r²SCAN predicts that rhombohedral HfZrCO in R3m has a shortest Hf–C bond length of 2.22 Å, a shortest Zr–C bond length of 2.28 Å and a shortest Hf–O bond length of 2.36 Å. r²SCAN+rVV10 predicts that KGaSb in Pmmn has a spectral reflectance R(λ) at 450 nm of 44 %, a spectral reflectance R(λ) at 550 nm of 43 %, a spectral reflectance R(λ) at 633 nm of 43 % and a spectral reflectance R(λ) at 650 nm of 42 %. r²SCAN predicts that monoclinic Sr-Cu-Au compound Sr2CuAu in P21/m has an interband contribution to ε2 at 3 eV of 5.6 and an interband contribution to ε2 at 5 eV of 2.5. r²SCAN+rVV10 gives CsEuMgTe3 in Cmcm a magnetic moment per atom of 0.00 Bohr magnetons per atom.